DFT results

crystal, symmetry, functional, elastic Debye temperature [K]
BaPdAgGa, R3m, DFT-HSE06, 182.5
Mg2GeO4, Imma, PET-OMat-S (machine-learned potential), 692.3
Zr2Ru, I4/mmm, DFT-PBEsol, 349.9
Rb2CdF2I2, I4/mmm, BEEF-vdW, 142.7
BaTiN2, P4/nmm, DFT-PBEsol, 393.4
Be2SrAs2, P-3m1, DFT-PBEsol, 376.7
Ba2Ni3Ga, Pmm2, DFT-PBEsol, 212.9
MgAg2SnS4, P-42m, DFT-PBEsol, 221.8